Calculated properties

1. Na3RhF6 (sodium rhodium fluoride) (#14): r2SCAN energy above hull 0.0 meV/atom, cohesive energy 3.98 eV/atom, density 3.80 g/cm³
2. BiSn4Te3 (I4/mmm): r²SCAN+rVV10 volume 31.3 Å³/atom